DFT results

HSE06 run on Sn5Ge6Si5 (P1), neutral Sn vacancy (V_Sn) (site 1 of 5), supercell size: 32 atoms, reference: pure elements (remark: doubtful: it includes the strain energy of another functional's geometry) finished: formation energy = 2.9 eV
r²SCAN run on RhCo2Pt, (100) film, about 7 Å thick, with Ni for the outermost Co finished: density of states within about 0.2 eV of the Fermi level = 1.086 states/eV per atom, spin polarisation near the Fermi level = -60.29 %, largest spin moment on one atom = 2.129 μB
HSE06 run on cubic Mn7CdO12, neutral Cd on the Mn site (Cd_Mn) (6-fold site), supercell size: 40 atoms, reference: pure elements (remark: doubtful: it includes the strain energy of another functional's geometry) finished: formation energy = 1.9 eV
MACE-MPA-0 (machine-learned potential) run on Pd5AuIn6 (P2/m), neutral Pd vacancy (site 2 of 3), 24-atom cell, from the pure elements (remark: doubtful) finished: formation energy = 0.7 eV
HSEsol run on Au5Cu (P-62m), (10-10) surface, 12.7 Å film finished: density of states within about 0.2 eV of the Fermi level = 0.220 states/eV per atom
r²SCAN run on MgSc4Ag5(1 0 1) (P4/mmm), 9.8 Å thick finished: surface energy = 1.4 J/m²
r²SCAN run on Ge6SiC(11-20) (R3m), 9.5 Å thick finished: electron affinity = 4.7 eV
HSE06 run on Hg2ZnSTe2 (P3m1) finished: computed gap between filled and empty levels = 0.081 eV
GGA-PBEsol run on Co4AgAl5 (P4/mmm) finished: bulk modulus = 164 GPa
r²SCAN run on Pd4Au3(0 1 0) (Immm), 7.9 Å thick finished: surface energy = 1.5 J/m²
BLYP run on Pt4NiCu5, film, in (100) orientation,, ca. 13 Å thick, in the ordered crystal's own setting, outermost Cu sites occupied by Co finished: work function = 4.2 eV
GGA-PBEsol run on InBiO2 (R-3m) finished: density of states within about 0.4 eV of the Fermi level = 0.142 states/eV per atom
PET-OMat-S (machine-learned potential) run on Ti2IrAl8 (P4/mmm) finished: volume = 16 Å³ per atom
r²SCAN run on Ga3AlB4N8 (P3m1), Si substituting for B (site 2 of 4), 8.33% Si (remark: doubtful) finished: net spin moment of the cell = 0.108 μB, largest spin moment on one atom = 0.007 μB
PBEsol+DMFT run on CoPt4Cu5(1 0 0) (P-1), 8.5 Å thick finished: largest lasting moment of a d shell in the paramagnet = 1.727 μB, largest instantaneous moment of a d shell = 1.933 μB
r2SCAN+D4 run on Bi2S2Se (R-3m) finished: volume = 27 Å³ per atom